DFT results

CaNi2Al [P63/mmc]; r²SCAN; optical reflectivity R at 450 nm 52 %; optical reflectivity R at 550 nm 49 %; optical reflectivity R at 633 nm 52 %; optical reflectivity R at 650 nm 54 %
VNi6Ir [Amm2]; r²SCAN; ρλ along the worst axis 13.9 ×10⁻¹⁶ Ω m²; current spin polarization 3 %
PdPt₆In [P4/mmm, No. 123]; r²SCAN; number of 4d electrons per palladium atom in filled states 9.3; mean energy of the filled palladium 4d states measured from the Fermi level -2.70 eV; number of 5d electrons per platinum atom in filled states 9.0; mean energy of the filled platinum 5d states measured from the Fermi level -3.24 eV; number of 5s electrons per indium atom in filled states 1.1; mean energy of the filled indium 5s states measured from the Fermi level -7.20 eV
LaCo₃Cr₄O₁₂ [Im-3, No. 204]; r²SCAN+U; Néel point 137 K; mean-field critical temperature 195 K; T_CW -110 K; spin wave (SW) bandwidth W_SW 35 meV; maximum magnon propagation speed 12 km s⁻¹
SrLa₂Mg₉ [R-3m, No. 166]; r²SCAN; lightness (L*) 85; a* 5; color parameter b* 0.00; C* (CIELAB color) 5
Co₂Te₃O₇(SeO₃) [Pnma, No. 62]; r²SCAN+U; effective mass of electrons 1.50 m_e
C₁₄H₁₁ClO₂ [P-1, No. 2]; r²SCAN+rVV10; formation enthalpy -0.2 eV/atom
ScHf₃Ti₂ [P-62m, No. 189]; r²SCAN; magnitude of e²qQ/h at the Hf site 974 MHz; position of the highest-frequency peak in the hafnium NQR spectrum 203 MHz; EFG tensor eigenvalue V_zz for Ti 0.29 ×10²¹ V/m²; Ti quadrupolar asymmetry parameter η_Q 0.00; magnitude of e²qQ/h at the Ti site 1.73 MHz; position of the highest-frequency peak in the titanium NQR spectrum 0.370 MHz
Ca2Pt3AgAl4 [P-4m2]; r²SCAN; electronic density of states N(E_F) with SO coupling 0.52 per eV per atom
Hf₂Co₂Pd [P4/mbm, No. 127]; r²SCAN; smallest cobalt–cobalt separation d_min 2.34 Å; minimum hafnium–cobalt bond distance d_min 2.56 Å; minimum cobalt–palladium bond distance d_min 2.78 Å
BeVF₄ [Cmcm, No. 63]; r²SCAN+U; total magnetic moment per atom 0.0 μ_B/atom
ZrPt₉Ga₂ [P4/mmm, No. 123]; r²SCAN; electronic density of states N(E_F) with SO coupling 0.53 per eV per atom
V₂Rh₉Zn [P4/mmm, No. 123]; r²SCAN (remark: metallic, and in good metals electrons carry most of the heat); bulk-to-shear modulus ratio 1.93; longitudinal wave speed c_L 6.22 km s⁻¹; transverse acoustic velocity 3.44 km s⁻¹; Debye velocity 3.84 km s⁻¹; T_Debye 480 K; minimum lattice thermal conductivity κ_min 1.3 W/m-K
HfZrRuIr [F-43m]; r²SCAN; number of 5d electrons per hafnium atom in filled states 2.9; mean energy of the filled hafnium 5d states measured from the Fermi level -3.48 eV; number of 4d electrons per zirconium atom in filled states 2.9; mean energy of the filled zirconium 4d states measured from the Fermi level -3.48 eV; number of 4d electrons per ruthenium atom in filled states 7.4; mean energy of the filled ruthenium 4d states measured from the Fermi level -2.96 eV
Y2MgPt2 [P4/mbm]; r²SCAN; formation enthalpy -1.1 eV/atom
Rb2LaNb2O7 [Cmcm]; r²SCAN; formation enthalpy -2.9 eV/atom